Q: What does HSE06 give for Zn6SiGe2O12 (space group P1) (remark: doubtful)?
A: The hole effective mass (harmonic mean over directions) is 3.488 m₀.

Task: estimate the r2SCAN+D3(BJ)-ATM result for a neutral selenium vacancy (next to 2 Mo and 1 Nb) in a sheet of niobium molybdenum selenide (NbMoSe4) (calculated in a cell of 36 atoms).
Answer: DOS within ~0.4 eV of EF 0.450 states/eV per atom

Task: estimate the r2SCAN+SOC result for Sc6Ir5 (space group Immm).
Answer: DOS within ~0.4 eV of EF 0.405 states/eV per atom

Task: estimate the HISS result for an iron atom occupying a molybdenum lattice site in wolframite-type NiMoO4 (site fraction 1/4) (remark: not the ground state).
Answer: theoretical energy of the lowest unoccupied state relative to the highest occupied state 1.214 eV, net μ_spin per cell 10 μ_B and maximum local spin moment 2.981 μ_B

Q: What does r2SCAN give for Ni7Sn intermetallic (space group Fm-3m)?
A: The unit-cell parameter a is 7.196 Å.

Q: What does HISS give for a (110) slab of Ca3CuN2O (space group P4/mmm) (9.8 Å slab) (remark: doubtful: it includes the strain energy of another functional's geometry)?
A: The surface energy is 0.6 J/m2.

Task: estimate the r2SCAN result for a sodium atom occupying an antimony lattice site (site 2 of 2) in trigonal GeSb4Te7 (site fraction 1/16) (remark: doubtful: it includes the strain energy of another functional's geometry).
Answer: energy of substitution -0.9 eV

Task: estimate the MACE-MPA-0 (machine-learned potential) result for Ca2ZrSnP3N (space group Pm).
Answer: S-wave velocity of the polycrystalline material 2.944 km s⁻¹ and Debye temperature derived from elastic moduli 358.9 K

Q: What does HSE06 give for a (0001) slab of Ag3Zn3In intermetallic (space group P6_3/m) (4.6 Å slab) (remark: doubtful)?
A: The DOS within ~0.2 eV of EF is 0.456 states/eV per atom.

Q: What does HISS give for a (11-20) slab of calcium silver fluoride (CaAgF3) (space group R3c) (11.9 Å slab)?
A: The IP is 7.7 eV.

Q: What does SOGGA give for a tantalum atom occupying a tungsten lattice site in WRh3 intermetallic (space group P6_3/mmc) (site fraction 1/6)?
A: The DOS within ~0.4 eV of EF is 0.675 states/eV per atom.

Q: What does MACE-MPA-0 (machine-learned potential) give for AuAg intermetallic (space group Pmma)?
A: The atomic volume is 18 Å³/atom.

Q: What does PBEsol give for Au2InSn intermetallic (space group Pmmn)?
A: The bulk modulus is 92 GPa.

Q: What does HSE06 give for an arsenic atom occupying a selenium lattice site in Mg6S5Se (space group C2/m) (site fraction 1/6)?
A: The energy of substitution is 3.0 eV.

Q: What does r2SCAN give for the (100) surface of ZrZn2Sb (space group I-4m2) (6.0 Å film)?
A: The DOS within ~0.2 eV of EF is 0.447 states/eV per atom.

Q: What does r2SCAN give for strontium calcium silicide (SrCaSi4) (space group P-3m1)?
A: The atomic volume is 22 Å³/atom.